Simulation summary

| crystal | symmetry | system | functional | remark | energy change upon H2O adsorption on a metal or metalloid ion [eV] | ΔΔE_ads(H2O − NH3) at a metal/metalloid ion site [eV] |
|---|---|---|---|---|---|---|
| V9O17 | P-1 | (10-4) surface | r2SCAN+U | with the H2O split | -1.58 | 0.13 |